Si9Sn in I-4, tetragonal was studied in GFN1-xTB (tight binding), where its volume equals 22.7 Å³ per atom. Within GFN1-xTB (tight binding), AlB3P4 in Imm2, orthorhombic is found to have a volume of 18.8 Å³ per atom.